Task: estimate the HSE06 result for the C-C pair (C_N–C_N) in zinc-blende BN (charge -1, spin 1/2, about C2v symmetry, nucleus: N with 4 B at 1.56 to 1.59 Å, 2.58 Å from the atom with the most spin, mean of 2 alike).
Answer: ¹⁴N principal hyperfine coupling constant (smallest in magnitude) 4.97 MHz, nitrogen-14 hyperfine interaction tensor eigenvalue with the middle absolute value 5.02 MHz, ¹⁴N hyperfine A-tensor eigenvalue with the largest absolute value 11.4 MHz and core-polarization contribution to the ¹⁴N isotropic hyperfine coupling constant -1.90 MHz

Q: What does HSE06 give for Ru substituting for Al in wurtzite AlN (charge +2, spin 1/2, about Cs symmetry, nucleus: N with 1 Ru at 1.86 Å and 3 Al at 1.96 to 2.01 Å, 1.86 Å from the atom with the most spin)?
A: The ¹⁴N principal hyperfine coupling constant (smallest in magnitude) is -4.35 MHz, the nitrogen-14 hyperfine interaction tensor eigenvalue with the middle absolute value is -5.78 MHz, the ¹⁴N hyperfine A-tensor eigenvalue with the largest absolute value is 12.3 MHz and the core-polarization contribution to the ¹⁴N isotropic hyperfine coupling constant is -4.62 MHz.

Task: estimate the HSE06 result for the Cd-Si pair (Cd_Ga–Si_Ga) in α-GaN (charge +1, spin 1/2, about C1 symmetry, nucleus: N with 3 Ga at 1.90 to 1.93 Å and 1 Cd at 2.13 Å, 3.53 Å from the atom with the most spin).
Answer: ¹⁴N principal hyperfine coupling constant (smallest in magnitude) -1.30 MHz, nitrogen-14 hyperfine interaction tensor eigenvalue with the middle absolute value -1.32 MHz, ¹⁴N hyperfine A-tensor eigenvalue with the largest absolute value 10.5 MHz and core-polarization contribution to the ¹⁴N isotropic hyperfine coupling constant -3.95 MHz